First-principles data

K2Cd3Br8 [C2/m] by r2SCAN+rVV10 shifted to the HSE06 gap → E_onset (direct absorption, α = 1/μm) 4.40 eV, calculated absorption threshold measured from the band-gap energy 0.23 eV, E_onset (direct absorption, α = 10/μm) 5.10 eV, α_direct at λ = 589 nm 0.00 per μm, photovoltaic efficiency limit of a 0.5 μm film from direct optical transitions 0.0 %
BaMg2F6 [P4/mmm] by r2SCAN shifted to the HSE06 gap → E_onset (direct absorption, α = 1/μm) 9.57 eV, calculated absorption threshold measured from the band-gap energy 0.18 eV, E_onset (direct absorption, α = 10/μm) 10.13 eV, α_direct at λ = 589 nm 0.00 per μm, photovoltaic efficiency limit of a 0.5 μm film from direct optical transitions 0.0 %
Pb3Cu3(PO4)4 [C2/c] by r2SCAN shifted to the HSE06 gap → E_onset (direct absorption, α = 1/μm) 3.67 eV, calculated absorption threshold measured from the band-gap energy 0.04 eV, E_onset (direct absorption, α = 10/μm) 4.88 eV, α_direct at λ = 589 nm 0.00 per μm, photovoltaic efficiency limit of a 0.5 μm film from direct optical transitions 0.6 %
TlScCl4 [P2/c] by r2SCAN+rVV10 shifted to the HSE06 gap → E_onset (direct absorption, α = 1/μm) 4.57 eV, calculated absorption threshold measured from the band-gap energy 0.12 eV, E_onset (direct absorption, α = 10/μm) 4.89 eV, α_direct at λ = 589 nm 0.00 per μm, photovoltaic efficiency limit of a 0.5 μm film from direct optical transitions 0.0 %
LaHfNbO6 [P-31c] by r2SCAN shifted to the HSE06 gap → E_onset (direct absorption, α = 1/μm) 5.54 eV, calculated absorption threshold measured from the band-gap energy 0.15 eV, E_onset (direct absorption, α = 10/μm) 5.64 eV, α_direct at λ = 589 nm 0.00 per μm, photovoltaic efficiency limit of a 0.5 μm film from direct optical transitions 0.0 %
Ag3NbF8 [C222] by r2SCAN+rVV10 shifted to the HSE06 gap → E_onset (direct absorption, α = 1/μm) 3.09 eV, calculated absorption threshold measured from the band-gap energy 0.09 eV, E_onset (direct absorption, α = 10/μm) 3.47 eV, α_direct at λ = 589 nm 0.00 per μm, photovoltaic efficiency limit of a 0.5 μm film from direct optical transitions 3.3 %
Na2ZnGe2S6 [Cc] by r2SCAN shifted to the HSE06 gap → E_onset (direct absorption, α = 1/μm) 3.63 eV, calculated absorption threshold measured from the band-gap energy 0.14 eV, E_onset (direct absorption, α = 10/μm) 4.14 eV, α_direct at λ = 589 nm 0.00 per μm, photovoltaic efficiency limit of a 0.5 μm film from direct optical transitions 0.8 %
C10H11NO4 [P-1] by r2SCAN+rVV10 shifted to the HSE06 gap → E_onset (direct absorption, α = 1/μm) 3.79 eV, calculated absorption threshold measured from the band-gap energy 0.01 eV, E_onset (direct absorption, α = 10/μm) 3.79 eV, α_direct at λ = 589 nm 0.00 per μm, photovoltaic efficiency limit of a 0.5 μm film from direct optical transitions 0.3 %
CaMg2OsH8 [P-3m1] by r2SCAN shifted to the HSE06 gap → E_onset (direct absorption, α = 1/μm) 4.86 eV, calculated absorption threshold measured from the band-gap energy 0.79 eV, E_onset (direct absorption, α = 10/μm) 5.03 eV, α_direct at λ = 589 nm 0.00 per μm, photovoltaic efficiency limit of a 0.5 μm film from direct optical transitions 0.0 %
P4S5 [P21] by r2SCAN+rVV10 shifted to the HSE06 gap → E_onset (direct absorption, α = 1/μm) 3.34 eV, calculated absorption threshold measured from the band-gap energy 0.15 eV, E_onset (direct absorption, α = 10/μm) 3.78 eV, α_direct at λ = 589 nm 0.00 per μm, photovoltaic efficiency limit of a 0.5 μm film from direct optical transitions 2.0 %
Li3RhH6 [Pnma] by r2SCAN shifted to the HSE06 gap → E_onset (direct absorption, α = 1/μm) 3.96 eV, calculated absorption threshold measured from the band-gap energy 0.45 eV, E_onset (direct absorption, α = 10/μm) 4.62 eV, α_direct at λ = 589 nm 0.00 per μm, photovoltaic efficiency limit of a 0.5 μm film from direct optical transitions 0.0 %
CaMgB2O5 [P21/c] by r2SCAN shifted to the HSE06 gap → E_onset (direct absorption, α = 1/μm) 7.88 eV, calculated absorption threshold measured from the band-gap energy 0.52 eV, E_onset (direct absorption, α = 10/μm) 8.49 eV, α_direct at λ = 589 nm 0.00 per μm, photovoltaic efficiency limit of a 0.5 μm film from direct optical transitions 0.0 %